First-principles data

At the DFT-PBEsol level, Co6 Nb7 (space group R-3m) (-2% equibiaxial strain in (0001)) shows a unit-cell parameter a of 4.817 Å, a lattice parameter c of 26.20 Å, a mass density of 9.501 g/cc, an average nearest-neighbor distance ⟨d_NN⟩ of 2.509 Å, a shortest Nb–X distance (X in the first shell) of 2.497 Å and a maximum first-shell bond length around niobium of 3.079 Å.
According to PBE+U, Co3 F12 K2 Sn1 (space group R-3m) has a unit-cell parameter a of 7.372 Å and a lattice parameter c of 19.50 Å.
According to DFT (r2SCAN), Na3SbS4 (space group I-43m) (at 0.5 GPa) has a unit-cell parameter a of 7.116 Å, a mass density of 2.940 g/cc, an average nearest-neighbor distance ⟨d_NN⟩ of 2.561 Å, a shortest S–X distance (X in the first shell) of 2.345 Å, a maximum first-shell bond length around sulfur of 2.345 Å and a volume strain ε_V of -2.033 %. In experiments on Na3SbS4 (cubic, I-43m) at ambient pressure, a = 7.191 Å.
At the PBE+D3(BJ) level, Mo2 S5 Se3 W2 (space group P3m1) (+1.5% equibiaxial strain in (0001)) shows a unit-cell parameter a of 3.246 Å, a lattice parameter c of 24.55 Å, a mass density of 7.092 g/cc, an average nearest-neighbor distance ⟨d_NN⟩ of 2.458 Å, a shortest S–X distance (X in the first shell) of 2.419 Å and a maximum first-shell bond length around sulfur of 2.423 Å.
According to DFT-PBEsol, N4 Nb1 Ta1 V2 (space group Pmm2) (+2% equibiaxial strain in (001)) has a unit-cell parameter a of 2.905 Å, a lattice constant b of 5.608 Å, a lattice parameter c of 4.847 Å, a mass density of 9.079 g/cc, an average nearest-neighbor distance ⟨d_NN⟩ of 2.138 Å and a shortest N–X distance (X in the first shell) of 2.127 Å.
According to DFT (r2SCAN), γ-TiH (space group P42/mmc) (-1.2% equibiaxial strain in (001)) has a unit-cell parameter a of 2.914 Å, a lattice parameter c of 4.613 Å, a mass density of 4.143 g/cc, an average nearest-neighbor distance ⟨d_NN⟩ of 1.858 Å, a shortest Ti–X distance (X in the first shell) of 1.858 Å and a maximum first-shell bond length around titanium of 1.858 Å.
At the DFT-PBE level, Hf1 O4 Zr1 (space group Pmmn) (+1.6% equibiaxial strain in (001)) shows a unit-cell parameter a of 3.663 Å, a lattice constant b of 3.663 Å, a lattice parameter c of 10.45 Å, a mass density of 7.906 g/cc, an average nearest-neighbor distance ⟨d_NN⟩ of 2.087 Å and a shortest O–X distance (X in the first shell) of 2.082 Å.
According to DFT-PBEsol, B3 In1 N4 (space group P-43m) has a unit-cell parameter a of 3.994 Å, a mass density of 5.297 g/cc and an average nearest-neighbor distance ⟨d_NN⟩ of 1.703 Å.